{"formula": "Y2CI2", "sg": "P-3m1", "case": "sheet, 2 layers", "xc": "r2SCAN+D3(BJ)", "calculated energy band gap [eV]": 0.82}
{"formula": "ZrNbSn2Te2Se6", "sg": "Pm", "xc": "LDA", "remark": "doubtful: it includes the strain energy of another functional's geometry", "E_mix (ref. ZrNbSn2Te8 and ZrNbSn2Se8, both Pm) [meV per atom]": 4.777}